First-principles data

β-Si3N4(0001) with 6.0 NH2 and 6.0 NH per nm², band of the N-H stretch of hydrogen-bonded NH bonded to two Si (one mode per cell) at the reacting site after the step N-HfCl3* + NH3 → N-HfCl2(NH2)* + HCl (earlier: HfCl4 binds at N-H and loses Cl as HCl), 1.5 nm² cell
functional: r2SCAN+rVV10
remark: such values missed their lab check in r2SCAN+rVV10; the product may have lower forms; rough for a hydrogen-bonded group
band position with Morse anharmonic correction: 2872 cm^-1

hydroxylated α-Al2O3(0001), with 15.3 bridging OH per nm², band of the O-H stretch of hydrogen-bonded OH bonded to two Al (the lower in wavenumber of 2 such; one mode per cell) at the reacting site after the step O-H* + Hf(MeCp)2Me(OMe) → O-Hf(MeCp)2(OMe)* + CH4, 1.4 nm² cell
functional: r2SCAN+rVV10
remark: such values missed their lab check in r2SCAN+rVV10; the product may have lower forms; rough for a hydrogen-bonded group
band position with Morse anharmonic correction: 3232 cm^-1